The point defect N$_\text{i}$ in ZnO (charge 0, Cs symmetry, local vibrational mode: the 3rd highest of 3, in a phonon gap) was studied in r2SCAN (remark: its lab check passed, but had no case like this), where its isotope shift of the harmonic wavenumber (¹⁵N in place of ¹⁴N at the defect's N) equals -2.7 cm-1 and its isotope shift of the harmonic wavenumber (¹⁸O in place of ¹⁶O at an O 1.37 Å from the defect's N) equals -6.9 cm-1.